Q: What does r2SCAN on HSE06 geometries give for C replacing Si complexed with C replacing N (CSi–CN) in β-Si3N4 (charge 0, spin 1/2, on the N site with 3 Si at a mean 1.73 Å, about Cs symmetry, nucleus: N with 3 Si at 1.73 to 1.74 Å, 2.93 Å from the atom with the most spin, mean of 2 alike)?
A: The ¹⁴N nuclear quadrupole coupling constant is -2.23 MHz and the integrated spin magnetization in the atom's Voronoi volume is 0.011 electrons.